{"compound": "cubic SnZnNi", "space_group": "F-43m", "system": "start: PBEsol", "method": "G0W0@PBEsol", "τe at 2 eV (G₀W₀, PBEsol starting point) [fs]": 9.4, "PBEsol+G₀W₀ inelastic mean free path (IMFP) of 2 eV electrons [nm]": 8.8, "PBEsol+G0W0 quasiparticle lifetime of holes 2 eV below the Fermi level [fs]": 4.5, "hole inelastic mean free path at 2 eV (G0W0 on top of PBEsol) [nm]": 0.72, "PBEsol+G₀W₀ inelastic mean free path (IMFP) of 5 eV electrons [nm]": 3.2}